Simulation summary

crystal	space group	functional	remark	formation energy from the elements [eV per atom]
La2In3Ge	Pmm2	r2SCAN	-	-0.67
CdZn$_2$Se$_2$S	Cc	PET-MAD-S 1.6 (machine-learned potential)	-	-0.87
LiRuPdIn	F-43m	PET-OMat-S (machine-learned potential)	-	-0.11
Sr4Zn	Pm-3m	MS2	-	0.04
SiAsH	P3m1	PBEsol+D3(BJ)	-	0.05
Nb$_2$In	I4/mmm	RPA@r2SCAN	-	-0.04
InHgF3	Pm-3m	r2SCAN	-	-1.59
Ru2Pt	I4/mmm	PET-OMat-S (machine-learned potential)	-	-0.01
Cd$_7$S$_3$SeTe$_3$	R3m	SG4	doubtful: it includes the strain energy of another functional's geometry	-0.42
MgCd$_2$HgO$_4$	Cmmm	WC	-	-1.40
Y2Sc2InN5	Immm	optB86b-vdW	doubtful: it includes the strain energy of another functional's geometry	-1.57
CaScNi$_2$As$_2$	P-3m1	PBEsol	-	-0.92
Mg$_2$La$_2$CuAgP$_4$	Cm	HSE06	-	-1.05
BaZnTiSe$_4$	P4/nbm	SevenNet-0 (machine-learned potential)	-	-1.31
BeZnPb$_2$As$_4$	I-42m	LDA	doubtful: it includes the strain energy of another functional's geometry	0.02
BaPdZn2	R-3m	optB88-vdW	-	-0.50